orthorhombic intermetallic NbW2Mo in Imm2 by PET-OMAD-S (machine-learned potential) => energy of formation -0.04 eV/atom
hexagonal chromium germanide (Cr3Ge2) in P-6m2 by rVV10 => density of states within about 0.4 eV of the Fermi level 0.798 states/eV per atom
chalcopyrite AgGaS2 in I-42d, (110) face, 4.0-Å-thick slab by PET-OMat-S+D3(BJ) (machine-learned potential) => surface energy 0.51 J/m2
GeSi5N8 in Pm, C substituting for N (site 3 of 8), 1 in 16 by PBE+D3(BJ) => calculated widest gap near the Fermi level 2.897 eV, calculated gap between filled and empty levels 0.800 eV
hexagonal intermetallic LiZn3 in P6_3/mmc, Li-site Ga, 1-in-6 replacement by DFT (r2SCAN) => lattice constant a 5.468 Å, lattice constant c 4.314 Å, mean distance from the doped site to its 12 nearest neighbours 2.738 Å, change in volume per atom 1.254 %
hexagonal DyLaRu6B3C in P-6m2 by DFT (PBE) => volume 13.3 Å³/atom
6H-SiC in P63mc, Ga substituting for Si (site 3 of 3), 1 in 24 by DFT (PBE) => substitution energy 2.48 eV
orthorhombic ordered Ba0.5Sr0.5Hf0.5Ti0.5O3 in Pmm2 by DFT (PBEsol) (remark: doubtful: it includes the strain energy of another functional's geometry) => energy of formation -3.29 eV/atom
monoclinic barium selenide (BaSe2) in C2/c by PBE0 => calculated band gap 2.08 eV
orthorhombic SnSiGeC in Imm2 by DFT (PBE) (remark: doubtful: the cell and its end members may not have kept one structure) => energy of mixing from SnSiGe2 and SnSiC2 in the Imm2 structure -17.59 meV/atom
monoclinic ordered Al0.5Ga1.5SbBi in C2 by DFT (PBE) => mean distance from Ga to its 4 nearest neighbours 2.742 Å, mean distance from Al to its 4 nearest neighbours 2.743 Å
cubic titanium nickel silicide (TiNiSi) in F-43m by DFT (PBE) => mean electron mass 0.87 m_e
BaBiO2Br in I4mm, (100) surface, 4.1 Å film by PBE+D3(BJ) => calculated band gap 2.52 eV
trigonal ordered Cd0.5Zn0.5S0.5Se0.5 in P3m1, Cd-site In (next to 1 S and 3 Se), 1-in-8 replacement by MACE-MPA-0 (machine-learned potential) => substitution energy 0.25 eV
monoclinic ordered InSe0.25S0.75 in Pm, S-site I (site 1 of 3), 1-in-12 replacement by PBE+D4 (remark: doubtful: it includes the strain energy of another functional's geometry) => substitution energy 0.64 eV
zinc-blende SiGe in F-43m, (110) surface, 6.0 Å film, hydrogen-capped by DFT (PBE) => ionization energy 4.73 eV